Computed values

HSE gives a (110)-oriented NiRh$_{2}$Cs$_{2}$S$_{4}$ surface (space group Fmmm) (film thickness 5.1 Å) (remark: doubtful) a CBM depth below vacuum of 2.8 eV.

r²SCAN predicts that VZnO$_{3}$ (space group Pnma) has a magnetization M of 0.2 μB per atom.